Simulation summary

| Crystal | Symmetry | Case | Method | Electron affinity (EA) [eV] |
|---|---|---|---|---|
| Nb$_2$O$_2$F$_3$ | C2/c | (0 0 1) surface plane, 10.7 Å thin film | SOGGA | 3.86 |
| GaAl$_3$P$_3$As | P3m1 | (11$\bar{2}$0) surface plane, 9.7 Å thin film | HISS | 3.66 |